First-principles data

crystal; space group; method; formation energy [eV per atom]
Sc3CBi; Pm-3m, No. 221; DFT-r2SCAN; -0.75
LaPd2Ga2; I4/mmm; DFT-r2SCAN; -0.83